DFT results

Compound & System & Functional & Remark & Ga 1s XPS binding energy shift (initial-state approximation) referenced to the mean of all Ga sites in the defect-free film [eV] & Initial-state Ga 1s core-level shift (CLS) from the same atom's binding energy in the pristine structure [eV] \\
\hline
a-InGaZnO$_{4}$ (cooling rate 3 K/ps) & Ga atom (bonded to 5 O; to 4 O without the defect; 2.37 Å from the defect) at interstitial H (charge -1; as a hydroxyl; nearest metals Ga at 2.4 Å, In at 2.7 Å, Ga at 2.7 Å, In at 2.9 Å and Ga at 3.2 Å) & DFT-r2SCAN & not checked against measurements; a learned potential made the glass; it may ionize in a larger cell; metals trap two of the electrons, and in HSE06 such forms are almost never as stable as charge +1; without the cell's charged background, about 0.2 eV higher per unit of positive charge; with the core hole its sign may differ & 0.18 & 0.20 \\